First-principles data

At the DFT (PBEsol) level, ordered AlAs0.5Sb0.5 (Pmn21) (P = 6 GPa) shows a cell volume per atom of 23.9 Å³ per atom.